Simulation summary

Within r2SCAN+rVV10, amorphous Si94Y6 oxynitride with 48% N (remark: a learned potential made the glass) is found to have a harmonic specific heat at 100 K of 0.197 J/g·K, a harmonic specific heat at 150 K of 0.340 J/g·K, a harmonic specific heat at 200 K of 0.467 J/g·K, a harmonic specific heat at 250 K of 0.577 J/g·K, a harmonic specific heat at 300 K of 0.669 J/g·K and a harmonic specific heat at 400 K of 0.810 J/g·K.

Within r2SCAN+rVV10, melt-quenched amorphous HfO2–Nb2O5 (78.8 mol% HfO2, 21.2 mol% Nb2O5) (remark: a learned potential made the glass) is found to have a dens. of 7.70 g/cm3.

melt-quenched amorphous C0.7H0.3 (mass density 2.425 g cm⁻³) was studied in r2SCAN+rVV10 (remark: a learned potential made the glass; the glass is under strong stress), where its k_min(300 K) in the Cahill-Pohl model equals 2.0 W m⁻¹ K⁻¹, its high-temperature k_min from the Cahill model equals 4.8 W m⁻¹ K⁻¹, its speed of sound (longitudinal) equals 13.2 km s⁻¹ and its vT equals 7.73 km s⁻¹.

melt-quenched amorphous Al0.93Sr0.07O0.89N0.38 was studied in r2SCAN with HSE06's shift (remark: a learned potential made the glass), where its theoretical Tauc gap energy ET equals 4.436 eV and its refractive index at 633 nm equals 1.820.